With DFT-r2SCAN, we obtain for ZnFe2Mn5C2 (Immm, No. 71) a net magnetic moment of 2.12 μB per atom. Calculations on Fe4Mn (R-3m, No. 166) with DFT-r2SCAN yield a net magnetic moment of 2.96 μB per atom. With PBE+U, we obtain for CoGe(BO3)2 (R-3) (remark: the magnetic order is undecided) a net magnetic moment of 0.00 μB per atom. With DFT-r2SCAN, we obtain for NaPtCd2 (Fm-3m) a net magnetic moment of 0.00 μB per atom.